Calculated properties

When Sn₂SiGe₅ in P4̄2m, no. 111 is calculated with LAK (remark: doubtful: it includes the strain energy of another functional's geometry), the energy of mixing ΔE_mix (reference states: Si₃Ge₅ and Sn₃Ge₅, both in space group P4̄3m) is 35.83 meV per atom.